The recoil ejection of HBr from the surface of monoclinic HfO<sub>2</sub>(-111), bare before 6.9 nm⁻² of HBr was added (kick along the outward normal to the group HBr as a whole, which has no covalent bonds to the surface and whose Br is outermost, 1.31 nm² cell at 0 K, one trajectory after a recoil of 0.3131 eV) was studied in r²SCAN molecular dynamics, where its force pulling the HBr back (at 61.3 fs) equals 0.18 eV/Å, its force pulling the HBr back (at 131.8 fs) equals 0.15 eV/Å and its force pulling the HBr back (at 220.3 fs) equals 0.08 eV/Å.